Calculated properties

[B3LYP] InAgCs2Cl6 double perovskite in No. 225, geometry optimized at the r²SCAN+rVV10 level: computed energy gap = 2.6 eV